DFT results

| formula | case | method | remark | result |
|---|---|---|---|---|
| TiSi2 growth by thermal ALD from successive pulses of TiBr4, SiHCl3 and H2 on a C54-TiSi2(111) substrate with Si termination | doses: 10 Pa for 2 s then 100 Pa for 10 s then 100 Pa for 10 s, with 5 s purges | a mean-field microkinetic model on r2SCAN+rVV10//rev-vdW-DF2 (worse than guessing on published processes) | this model missed its lab check; saturation is unsure, as dense layers rebuild the surface; no growth of TiSi2; that may be false, as this functional puts deposition too far uphill; the amount may depend on the film's assumed reach | net Si deposition per ALD cycle at 100 °C 0.00 atoms/nm²; net Ti deposition per ALD cycle at 100 °C 0.00 atoms/nm² |
| TaSi2-on-TaSi2(10-12) thermal ALD (Si-terminated starting surface, TaCl5 pulse then SiH4 pulse) | doses: 10 Pa for 2 s then 100 Pa for 10 s, with 5 s purges | a mean-field microkinetic model on optB88-vdW//rev-vdW-DF2 (worse than guessing on published processes) | this model missed its lab check; some by-products' volatility is assumed; saturation is unsure, as dense layers rebuild the surface; no growth of TaSi2; that may be false, as this functional puts deposition too far uphill | net Si deposition per ALD cycle at 100 °C 0.00 atoms/nm²; net Ta deposition per ALD cycle at 100 °C 0.00 atoms/nm²; net Si deposition per ALD cycle at 200 °C 0.00 atoms/nm²; net Ta deposition per ALD cycle at 200 °C 0.00 atoms/nm² |
| thermal atomic layer deposition of WSi2 from WCl6 followed by SiH3N(CH3)2 on the Si-terminated (112) surface of tetragonal WSi2 | doses: 10 Pa for 2 s then 100 Pa for 10 s, with 5 s purges | a mean-field microkinetic model on optB88-vdW//rev-vdW-DF2 (worse than guessing on published processes) | this model missed its lab check; some by-products' volatility is assumed; saturation is unsure, as dense layers rebuild the surface; self-limited growth, with solid C favoured; the amount may depend on the film's assumed reach | net Si deposition per ALD cycle at 400 °C 5.9 atoms/nm²; net W deposition per ALD cycle at 400 °C 3.0 atoms/nm² |
| thermal ALD of TiSi on Si-terminated TiSi(210) (axes b < c < a) from TiCl4, then SiCl4, then H2 | doses: 10 Pa for 2 s then 100 Pa for 10 s then 100 Pa for 10 s, with 5 s purges | a mean-field microkinetic model on r2SCAN+rVV10//rev-vdW-DF2 (worse than guessing on published processes) | this model missed its lab check; no growth of TiSi; that may be false, as this functional puts deposition too far uphill | net Si deposition per ALD cycle at 300 °C 0.00 atoms/nm²; net Ti deposition per ALD cycle at 300 °C 0.00 atoms/nm²; net Si deposition per ALD cycle at 400 °C 0.00 atoms/nm²; net Ti deposition per ALD cycle at 400 °C 0.00 atoms/nm² |